DFT results

According to RPBE, substitutional S on Mo sites at the (112)[1-10] symmetric tilt grain boundary of C11b-MoSi2 (areal solute density 1/0.82 nm⁻²) (remark: not checked against measurements; the solute relaxes over 1 Å off that site) has a min E_seg vs. substitutional solute in bulk MoSi2 (E_seg < 0: segregation favored) of -1.95 eV.